Calculated properties

BaY2Se4 (Pnma)
functional: r²SCAN+rVV10
highest mode slope: 3.7 cm-1/GPa
highest mode Gruneisen parameter: 0.90
least Gruneisen parameter of modes from 50 cm-1: -0.1
bulk modulus: 56 GPa

manganese hafnium selenide (Mn<sub>2</sub>HfSe<sub>6</sub>) (C2/m, No. 12)
functional: r²SCAN+rVV10
rms displacement at 298 K (Mn, a): 0.106 Å
rms displacement at 298 K (Mn, b): 0.085 Å
rms displacement at 298 K (Mn, c): 0.099 Å
rms displacement at 298 K (Hf, a): 0.115 Å
rms displacement at 298 K (Hf, b): 0.083 Å
rms displacement at 298 K (Hf, c): 0.111 Å

SrVO<sub>6</sub>P (P2<sub>1</sub>/c, No. 14)
functional: r²SCAN
remark: without LO-TO splitting
highest zone-center phonon: 1143 cm⁻¹

strontium cobalt indium oxide (Sr<sub>3</sub>CoInO<sub>6</sub>) (R-3c, No. 167), at T = 600 K
functional: r²SCAN+U
lattice thermal conductivity: 3.5 W/(m K)
isotopically pure lattice thermal conductivity: 3.5 W/(m K)
lattice thermal conductivity in 100 nm grains: 2.8 W/(m K)
lattice thermal diffusivity: 1.2 mm²/s
isochoric heat capacity: 2.94 MJ/(m³ K)
heat capacity weighted anharmonic linewidth percent of frequency: 3.7